Calculated properties

compound & symmetry & system & theory & remark & result \\
\hline
Se5S4 & P1 & - & HSE06@PBE & - & theoretical band gap 1.67 eV \\
Au3Mg2 & P-3m1 & - & DFT-PBE & - & density of states within about 0.4 eV of the Fermi energy 0.339 states/eV per atom \\
trigonal Mg2AsI & P3m1, no. 156 & neutral V_Mg defect (4-fold site), biaxial ε_∥ = -0.75%, (0001) plane in the ordered lattice's basis, cell size 36 atoms & HSE03 & doubtful & net μ_spin per cell 2 μB \\
L12 NbRu3 & - & neutral H_i defect, 32-atom supercell & DFT-PBE & - & density of states within about 0.4 eV of the Fermi energy 1.058 states/eV per atom \\
monoclinic ordered SnS1.5Se0.5 & Cm, no. 8 & atomically thin sheet, layer count 2 & SevenNet-l3i5+D3(BJ) (machine-learned potential) & - & cleaving energy 0.33 J/m2 \\
monoclinic SnMoS2Se2 & Cm, no. 8 & - & DFT (LDA) & doubtful: it includes the strain energy of another functional's geometry & formation energy per atom -0.40 eV/atom \\
alpha-zirconium monosilicide & - & (1 0 0) slab, d_slab = 13.9 Å & AM05 & doubtful: it includes the strain energy of another functional's geometry & surface energy 2.56 J/m2 \\
hexagonal HfVN2 & P-6m2, no. 187 & - & DFT-PBE & doubtful: it includes the strain energy of another functional's geometry & formation energy per atom -1.28 eV/atom \\